DFT results

BaMn3Ti18O38 in P-1 by r2SCAN+U → number of electrons in occupied 5p states per Ba atom 5.9, occupied Ba 5p band center relative to the valence band maximum -12.72 eV, number of electrons in occupied 3d states per Mn atom 5.1, occupied Mn 3d band center relative to the valence band maximum -3.91 eV, number of electrons in occupied 3d states per Ti atom 1.9, occupied Ti 3d band center relative to the valence band maximum -5.59 eV
YCu2Al in Fm-3m by r²SCAN → number of electrons in occupied 4d states per Y atom 2.6, centroid of the occupied Y 4d PDOS (E_F = 0) -2.36 eV, number of electrons in occupied 3d states per Cu atom 9.7, centroid of the occupied Cu 3d PDOS (E_F = 0) -3.10 eV, number of electrons in occupied 3p states per Al atom 2.6, centroid of the occupied Al 3p PDOS (E_F = 0) -2.49 eV
triple perovskite NaBa3Ir2O9 in P63/mmc by r²SCAN → number of electrons in occupied 5p states per Ba atom 5.9, occupied Ba 5p band center relative to the valence band maximum -11.97 eV, number of electrons in occupied 5d states per Ir atom 6.2, occupied Ir 5d band center relative to the valence band maximum -5.21 eV, number of electrons in occupied 2p states per O atom 5.0, occupied O 2p band center relative to the valence band maximum -3.37 eV
Na3InP2 in P21/c by r²SCAN → number of electrons in occupied 5s states per In atom 1.0, occupied In 5s band center relative to the valence band maximum -5.98 eV, number of electrons in occupied 5p states per In atom 1.9, number of electrons in occupied 3p states per P atom 4.3, occupied P 3p band center relative to the valence band maximum -1.55 eV
La2Ru2Cu in Immm by r²SCAN → number of electrons in occupied 5d states per La atom 2.2, centroid of the occupied La 5d PDOS (E_F = 0) -2.24 eV, number of electrons in occupied 4f states per La atom 0.2, centroid of the occupied La 4f PDOS (E_F = 0) -1.53 eV, number of electrons in occupied 4d states per Ru atom 7.4, centroid of the occupied Ru 4d PDOS (E_F = 0) -1.85 eV
Nb6Mo3Rh in P21/m by r²SCAN → number of electrons in occupied 4d states per Nb atom 4.2, centroid of the occupied Nb 4d PDOS (E_F = 0) -2.19 eV, number of electrons in occupied 4d states per Mo atom 5.2, centroid of the occupied Mo 4d PDOS (E_F = 0) -2.14 eV, number of electrons in occupied 4d states per Rh atom 8.2, centroid of the occupied Rh 4d PDOS (E_F = 0) -3.37 eV
Dy5CoSb2 in Pnma by r2SCAN+rVV10 → number of electrons in occupied 5d states per Dy atom 2.2, centroid of the occupied Dy 5d PDOS (E_F = 0) -1.96 eV, number of electrons in occupied 3d states per Co atom 7.9, centroid of the occupied Co 3d PDOS (E_F = 0) -1.76 eV, number of electrons in occupied 5s states per Sb atom 1.5, centroid of the occupied Sb 5s PDOS (E_F = 0) -9.93 eV
Sr2Pd4CuGe3 in P-4m2 by r²SCAN → number of electrons in occupied 4p states per Ge atom 3.1, centroid of the occupied Ge 4p PDOS (E_F = 0) -3.01 eV
La3NiWO6S3 in P63/m by r²SCAN → number of electrons in occupied 5d states per La atom 1.2, centroid of the occupied La 5d PDOS (E_F = 0) -4.01 eV, number of electrons in occupied 4f states per La atom 0.2, centroid of the occupied La 4f PDOS (E_F = 0) -2.97 eV, number of electrons in occupied 3d states per Ni atom 8.5, centroid of the occupied Ni 3d PDOS (E_F = 0) -2.87 eV
Sc2Mg2AgAu2Zn in P-4m2 by r²SCAN → number of electrons in occupied 3d states per Zn atom 10, centroid of the occupied Zn 3d PDOS (E_F = 0) -7.49 eV
Hf2IrCu in Fm-3m by r²SCAN → number of electrons in occupied 5d states per Hf atom 3.1, centroid of the occupied Hf 5d PDOS (E_F = 0) -3.03 eV, number of electrons in occupied 5d states per Ir atom 7.9, centroid of the occupied Ir 5d PDOS (E_F = 0) -3.69 eV, number of electrons in occupied 3d states per Cu atom 9.7, centroid of the occupied Cu 3d PDOS (E_F = 0) -3.55 eV
Zr2VGe2 in P4/mbm by r²SCAN → number of electrons in occupied 4p states per Ge atom 3.0, centroid of the occupied Ge 4p PDOS (E_F = 0) -3.41 eV